## pyrochlore Ru2Y2O7 (211)
DFT-r2SCAN results
remark: may be polar
E_surf: 1.77 J m-2

## ZrBiO4 (001) (space group P-1)
r2SCAN+rVV10 results
E_surf: 1.11 J m-2

## rock-salt PbSe (100) (space group Fm-3m)
r2SCAN+rVV10 results
E_surf: 0.38 J m-2

## Zr4HfO (31-1) (space group C2/c)
DFT-r2SCAN results
E_surf: 2.01 J m-2

## Pt8Al (space group I4/mmm), (301) surface
DFT-r2SCAN results
E_surf: 1.70 J m-2

## Al9La5 (0001) (space group R-3m)
DFT-r2SCAN results
E_surf: 0.92 J m-2

## ReSi (space group P213), (211) surface
DFT-PBEsol results
E_surf: 2.82 J m-2

## ErRb2Cl5 (102) (space group Pnma)
r2SCAN+rVV10 results
E_surf: 0.22 J m-2

## ReWV2 (110) (space group Fm-3m)
DFT-r2SCAN results
E_surf: 3.42 J m-2

## Ru2WSi (space group P4/mmm), (102) surface
DFT-r2SCAN results
E_surf: 2.49 J m-2

## ZnAg2GeTeS3 (021) (space group Cm)
r2SCAN+rVV10 results
E_surf: 0.54 J m-2

## Ir7Co24Sc16As (100) (space group C2/m)
DFT-r2SCAN results
E_surf: 2.04 J m-2

## AlRh5Ti2 (201) (space group Pbam)
DFT-r2SCAN results
E_surf: 2.33 J m-2

## Hf2Zn (space group I4/mmm), (110) surface
DFT-r2SCAN results
E_surf: 2.02 J m-2

## Sc5ZrC4 (space group C2/m), (10-1) surface
DFT-r2SCAN results
E_surf: 1.21 J m-2

## Nb5Ta4Ti2 (01-3) (space group P-1)
DFT-r2SCAN results
E_surf: 2.38 J m-2

## ordered AgMg1.875Hg0.125GaTe4 (110) (space group I-4)
DFT-r2SCAN results
E_surf: 0.32 J m-2

## Mg3HgZn12Te16 (space group I-4m2), (001) surface
DFT-r2SCAN results
E_surf: 0.40 J m-2

## Ga2Nb3 (201) (space group P4/mbm)
DFT-r2SCAN results
E_surf: 2.33 J m-2

## hcp Os (0001)
DFT-r2SCAN results
E_surf: 3.22 J m-2

## ThGe2 (041) (space group Cmmm)
r2SCAN+rVV10 results
E_surf: 1.33 J m-2

## GaBi11F36 (31-2) (space group C2)
DFT-r2SCAN results
remark: perhaps lowered by a distortion
E_surf: 0.45 J m-2

## Al2NiZr6 (10-11) (space group P-62m), non-spin-polarized
DFT-r2SCAN results
E_surf: 1.92 J m-2

## Mg3As2O8 (130) (space group Cmce)
r2SCAN+U results
E_surf: 0.99 J m-2

## CdAg2GeTe3Se (010) (space group Cm)
DFT-r2SCAN results
remark: perhaps lowered by a distortion
E_surf: 0.36 J m-2

## Cr2Na2O7 (021) (space group P-1), non-spin-polarized
DFT-r2SCAN results
E_surf: 0.21 J m-2

## CuBiAg2Se4 (103) (space group I-42m)
r2SCAN+rVV10 results
remark: perhaps lowered by a distortion
E_surf: 0.40 J m-2

## InPdSr (100) (space group Pnma)
r2SCAN+rVV10 results
E_surf: 1.04 J m-2

## scheelite-type ReAgO4 (101)
DFT-r2SCAN results
E_surf: 0.26 J m-2

## Bi2TlCa (221) (space group P4/mmm)
r2SCAN+rVV10 results
E_surf: 0.54 J m-2

## Mo2TaTi2 (01-12) (space group R-3m)
DFT-r2SCAN results
E_surf: 2.69 J m-2

## Ca7CuV8O16 (space group C2), (13-1) surface
DFT-r2SCAN results
E_surf: 1.17 J m-2